Simulation summary

DFT (r2SCAN) run on AlN (F-43m), (111) surface, 20.2 Å slab, with a stepped cut in a cell of 6.18 × 6.18 Å at 60°, on one of the slab's two faces, for the N atom 0.82 Å below the outermost atom (remark: may depend on the slab's thickness) finished: q_Bader = -2.36 e, closest N-Al contact = 1.852 Å
DFT (r2SCAN) run on ZrC (Fm-3m), (111) surface, 16.3 Å slab, with a stepped cut in a cell of 6.66 × 6.66 Å at 60°, for the Zr atom 1.35 Å below the outermost atom (remark: may depend on the slab's thickness; r2SCAN probably overstates the clean faces' magnetism; the clean faces are a reconstruction, which may need heat to form) finished: q_Bader = 1.64 e, atomic magnetic moment = 0.08 μB
DFT (r2SCAN) run on ZnTe (zinc telluride) (#216), (1 0 0)-oriented surface, 18.3 Å slab model cleaved along a stepped path, 6.12 Å by 6.12 Å cell, Zn atom 1.69 Å deeper than the atom nearest the vacuum (remark: the clean faces are a reconstruction, which may need heat to form; may depend on the slab's thickness) finished: q_Bader = 0.57 e, closest Zn-Te contact = 2.661 Å
DFT (r2SCAN) run on Bi (bismuth) (#166), (101̄1)-oriented surface, A7, slab thickness 18.7 Å, stepped cut with a 9.06 Å × 9.80 Å in-plane cell (62° between edges), on one face of the slab, Bi site 0.59 Å beneath the outermost atom (remark: may depend on the slab's thickness) finished: q_Bader = 0.00 e, minimum Bi-Bi distance = 3.04 Å